Computed values

MoSTe, Re replacing Mo (8-fold site) in a sheet, 1/12 substitution | DFT-r2SCAN | length of lattice vector a 3.362 Å | b-axis lattice constant 5.833 Å | distance between the outermost atomic planes 3.673 Å | mean dopant-site bond length (CN = 2) 2.348 Å | change in the in-plane area per atom 0.360 %
Pu [No. 70], (010) facet, film 9.7 angstroms in thickness | DFT-HSE06 | E_vac − EF 3.09 eV
ScZrN2 [R-3m], (11-20) surface, 9.6 Å film | DFT-HSE06 (remark: doubtful) | near-Fermi-level density of states (DOS, window half-width ≈ 0.2 eV) 0.287 states/eV per atom
HfGa2-type TiAl₂, Mg replacing Al (next to 8 Al and 4 Ti), 1/16 substitution | PET-OMAD-S (machine-learned potential) | ΔE_sub 0.90 eV
Mn₂TiS₄ [No. 12], (110) facet, film 9.4 angstroms in thickness | PET-OMat-S (machine-learned potential) | surface formation energy 0.50 J/m2
ScPo [No. 194], (112̄0) facet, film 6.0 angstroms in thickness | DFT-r2SCAN | surface formation energy 0.36 J/m2
CaV2Ga4 [I4/mmm], (101) surface, 12.1 Å film | rMS-RPBEl | near-Fermi-level density of states (DOS, window half-width ≈ 0.2 eV) 0.652 states/eV per atom
SrCaSb₂O₂Se₃ [No. 8] | DFT (LDA) | computed energy gap 0.22 eV
CaTaGe [No. 129] | DFT-PBEsol | bulk modulus B0 69 GPa
La₂AgBi [No. 123], Cu replacing Ag, 1/8 substitution | DFT-r2SCAN | near-Fermi-level density of states (DOS, window half-width ≈ 0.4 eV) 0.839 states/eV per atom
Sr₂Rh, (111)-oriented film, thickness ≈ 8 Å, La substituted for the outermost Sr | DFT-PBEsol | E_vac − EF 2.69 eV
Y₃Si₂ [No. 127] | WC | near-Fermi-level density of states (DOS, window half-width ≈ 0.4 eV) 0.829 states/eV per atom
NiV2O6 [Amm2], (010) surface, 5.3 Å film | DFT-HSE06 | ionization potential (IP) 8.85 eV
La₂PdNiSb₂ [No. 187], (112̄0) facet, film 9.0 angstroms in thickness | DFT-HSE06 | E_vac − E_CBM 3.45 eV
Sn4PtS5Se5 [Cm] | optPBE-vdW | electron band mass 0.40 mₑ
Zr₂S₃ [No. 12] | BEEF-vdW | computed energy gap 0.00 eV
YTaGe [No. 139] | HSE12 | near-Fermi-level density of states (DOS, window half-width ≈ 0.4 eV) 0.602 states/eV per atom
MgLa₁₄Bi [No. 123], neutral La vacancy (site 3 of 5), 32-atom supercell, elemental reference states | r2SCAN+D3(BJ)+SOC (remark: doubtful: it includes the strain energy of another functional's geometry) | formation energy 1.45 eV
Sc₄Co [No. 87] | DFT (LDA) | elastic constant C33 146.8 GPa | elastic constant C44 39.84 GPa | isotropic Poisson ratio (VRH) 0.324 | polycrystalline longitudinal sound velocity 5.269 km s⁻¹ | vt (polycrystal) 2.689 km s⁻¹ | θD from the mean sound velocity 336.1 K
ordered Cd₀.₅Zn₀.₅Se [No. 31] | Stillinger-Weber (force field) | average volume per atom 25.1 Å^3/atom
ordered ZnS₀.₅Se₀.₅ [No. 1], neutral S vacancy (site 3 of 3), 36-atom supercell, elemental reference states | PBEsol+D3 (remark: doubtful: it includes the strain energy of another functional's geometry) | formation energy 4.25 eV
Ba₂CuBiO₆ [No. 139], neutral O vacancy (site 1 of 2), 40 atoms per supercell | DFT-r2SCAN | total spin magnetic moment of the cell 0.065 μ_B | maximum site-projected spin moment 0.009 μ_B
CoNiCu₂ [No. 187], (112̄0) facet, film 3.7 angstroms in thickness | HISS | computed energy gap 0.00 eV
Ag₈Cu [No. 162], neutral Cu antisite on the Ag site (next to 9 Ag and 3 Cu), 27 atoms per supercell | HSE12 (remark: doubtful) | near-Fermi-level density of states (DOS, window half-width ≈ 0.4 eV) 0.263 states/eV per atom